DFT results

When Cd2PF (R-3m) (at 2.5 GPa) is calculated with DFT (PBEsol), the calculated density is 7.260 g/cm^3, the mean nearest-neighbour distance is 2.700 angstrom, the min. F–1NN distance is 2.694 angstrom, the longest F–neighbour distance in the first coordination sphere is 2.694 angstrom and the relative change in volume ΔV/V0 is -10.77 %.

When NiCoFe2 (P4/mmm) is calculated with DFT (PBEsol), the E_form is 0.04 eV/atom.

When SnGe4Si (P3m1) (-0.75% isotropic strain within the (11-20) plane) is calculated with DFT (PBE), the energy difference ΔE with respect to the unstrained lattice is 0.987 meV atom⁻¹ and the average in-plane stress (tensile positive) is -0.934 GPa.

When VErBaO4 (P212121) is calculated with PBE+U, the mean atomic volume is 17.3 A^3/atom.

When TaTiSr2O6 (P4/mmm) is calculated with DFT (PBE), the DOS near EF (about ±0.2 eV) is 0.226 states/eV per atom.

When Rb2Te (P63/mmc) (at p = 3 GPa) is calculated with revPBE+D3(BJ), the hole conductivity effective mass (directional harmonic mean) is 0.449 m_0.

We ran Stillinger-Weber (force field) on Cd3S2Te (P3m1) and found that its mean atomic volume is 27.6 A^3/atom.

We ran DFT (PBEsol) on PtHfSi (Pnma) and found that its compression modulus is 207 GPa.

We ran DFT-LDA on CoSb2O4 (P42/mbc) (remark: doubtful: it includes the strain energy of another functional's geometry) and found that its E_form is -1.26 eV/atom.

When Pd2TiTaSi4 (Pm) is calculated with DFT (PBE), the calculated E_gap is 0.00 eV.

When cubic SbRb3 (Fm-3m) is calculated with GW (G0W0@PBE), the calculated E_gap is 1.11 eV. Experiment gives it a band gap of 1.0 eV (β).

When ReMoW2Te8 (Pm) (+0.8% isotropic strain within the (001) plane) is calculated with PBE+D3(BJ), the DOS near EF (about ±0.4 eV) is 0.410 states/eV per atom, the energy difference ΔE with respect to the unstrained lattice is 1.276 meV atom⁻¹ and the average in-plane stress (tensile positive) is 1.082 GPa.

When InBSb2 (P3m1) (at p = 6 GPa) is calculated with r²SCAN+SOC, the mean atomic volume is 22.4 A^3/atom.

We ran PET-OMat-S (machine-learned potential) on Al2NP (P3m1) (at p = 10 GPa) and found that its lowest q = 0 optical phonon frequency ν_opt (minus sign if imaginary) is 177.7 1/cm.

We ran DFT-LDA on Mg3As2 (Pn-3m) (remark: without LO-TO splitting) and found that its ω_max(Γ) is 367 1/cm.

We ran DFT (PBE) on W3VGe4Si4 (Imm2) (at p = 2.5 GPa) and found that its DOS near EF (about ±0.4 eV) is 0.284 states/eV per atom.